Calculated properties

Q: What does r2SCAN + Landauer transport give for substitutional Si on Al sites at the Σ3 (111)[1-10] STGB in CsCl-structured RuAl (solute coverage of 3.24 nm⁻²) (remark: this method missed its lab check on pure metals' clean boundaries; the solute hardly binds there; the solute's site lies off the boundary plane; may not be converged)?
A: The specific resistance added to the clean boundary's is -0.1 fΩ m², the specific resistance is 1.40 fΩ m², the mean electron reflection probability is 66.0 % and the Landauer conductance per area is 0.4715 ×10¹⁵ S/m².

Q: What does HSE06-D3//r2SCAN+rVV10 give for HNMe2 adsorbed on bare β-Si3N4(0001) (molecularly adsorbed at 0.67 per nm²) (remark: not checked against measurements; the surface is metastable, as it has a lower form)?
A: The adsorption energy (negative if bound) is -3.07 eV.

Task: estimate the r2SCAN+rVV10 result for the reaction 1/2 H2(g) → H(surface) on initially unpassivated InP(110) with hydrogen adsorbed to an areal density of 1.4 atoms/nm² (surface unit cell of 1.47 nm²) (remark: this method missed its lab check on metals).
Answer: mean reaction energy (from zero up to this coverage) -0.15 eV

Task: estimate the RPBE + a Boltzmann size-effect model result for D022-TiGa3 [I4/mmm] (averaged over orientations, single crystal with fully diffuse surfaces) (remark: not checked against measurements; its bulk resistivity comes from a calculation that missed its lab check).
Answer: square-wire resistivity at 295 K (5 nm wide) 42.4 μΩ cm, square-wire resistivity at 295 K (10 nm wide) 27.9 μΩ cm, square-wire resistivity at 295 K (20 nm wide) 20.6 μΩ cm and square-wire resistivity at 295 K (50 nm wide) 16.3 μΩ cm

Q: What does RPBE give for the Ru monomer on Mo(110) with a quarter of the first-layer atoms replaced by Cu (remark: not checked against measurements; the added element's arrangement is assumed)?
A: The hopping diffusion barrier in the easiest direction is 1.016 eV and the barrier for exchange with a surface atom is 0.946 eV.

Task: estimate the ωB97X-D3(BJ) result for gaseous RuMeCl2⁻ (triplet, anion of: dichloro(methyl)ruthenium).
Answer: Hirshfeld charge on the Ru atom 0.17 e, Hirshfeld charge on the methyl ligand -0.27 e, least positive Hirshfeld charge on one Cl atom -0.46 e, most positive Hirshfeld charge on one Cl atom -0.45 e, Hirshfeld spin population on the Ru atom 1.84 and Hirshfeld spin population on the methyl ligand 0.00

Q: What does HSE06-D3(BJ)//r2SCAN+rVV10 give for the reaction Hf(OCH3)2* + Cl* + CH3OH(g) → Hf(OCH3)3* + HCl(g) at a top Hf atom (originally bonded to 4 O and 3 Cl) on chlorinated m-HfO2(-111), Cl areal density 9.2 × 10¹⁴ cm⁻² (surface unit cell of 1.31 nm²) (remark: not checked against measurements; includes the strain of a crowded layer; may include a rearrangement of the surface)?
A: The reaction energy of the ligand's uptake is -0.11 eV.

Q: What does LAK on r2SCAN geometries give for an O atom (bonded to 2 In and 1 Ga; 3.10 Å from the defect) at an O vacancy (charge 0; the missing O was bonded to 1 In, 1 Ga and 1 Zn; nearest metals Zn at 1.3 Å, Ga at 2.0 Å, In at 2.4 Å, Ga at 3.2 Å and Ga at 3.5 Å) in amorphous phase of InGaZnO4 (270 K/ps quench) (remark: such values missed their lab check; a learned potential made the glass)?
A: The quadrupole coupling C_Q of ¹⁷O is 4.17 MHz.